Computed values

1. 0.25 ML O(fcc)/Ir(111)-(2×2), surface Ir atom (bonded to H and 9 Ir, and to Al of the adsorbate; 1.1 Å below the adsorbate-free surface's top heavy atom) beside reacted AlHMe2 (split into CH3Al (on Ir and O), H (on Ir) and CH3 (on O)), adsorbed at an areal density of 0.98/nm²: r2SCAN+rVV10 (remark: other products may be lower) d_Ir-H 1.62 Å, smallest bonded Ir–Ir distance 2.72 Å, longest Ir–Ir bond length 2.77 Å, Ir–Al(ads) bond length 2.55 Å